Calculated properties

r²SCAN gives W2PtAg (#38) a density of electronic states g(E) within roughly 0.2 eV on either side of the Fermi level of 0.801 states/eV per atom. OFR2 predicts that Hg3SnSeTe3 (#123) has a density of electronic states g(E) within roughly 0.2 eV on either side of the Fermi level of 0.408 states/eV per atom. PBEsol predicts that CaRh3SiGe (#187) (remark: doubtful) has a density of electronic states g(E) within roughly 0.2 eV on either side of the Fermi level of 0.299 states/eV per atom. N12 gives Sc3PtGa2Al3 (#189) a density of electronic states g(E) within roughly 0.2 eV on either side of the Fermi level of 0.271 states/eV per atom. r2SCAN+SOC gives MgCo (#123) a density of electronic states g(E) within roughly 0.2 eV on either side of the Fermi level of 0.359 states/eV per atom, a largest single-site spin moment (m_max) of 1.454 μ_B and a largest magnitude of the atomic orbital moment μL of 0.060 μ_B. PBEsol predicts that BiAuOSe (Cmme) has a density of electronic states g(E) within roughly 0.2 eV on either side of the Fermi level of 0.033 states/eV per atom, a Voigt–Reuss–Hill shear modulus of 29.50 GPa, an E_Hill of 79.51 GPa, a Poisson's ratio from the Hill-averaged bulk and shear moduli of 0.348, a longitudinal wave velocity of the polycrystalline aggregate of 3.408 km/s and an isotropic aggregate VS of 1.647 km/s. HSE06 predicts that Zr2SeS (Imma) has a density of electronic states g(E) within roughly 0.2 eV on either side of the Fermi level of 0.613 states/eV per atom. r2SCAN+SOC predicts that Pd5Zn (#65) has a density of electronic states g(E) within roughly 0.2 eV on either side of the Fermi level of 0.996 states/eV per atom.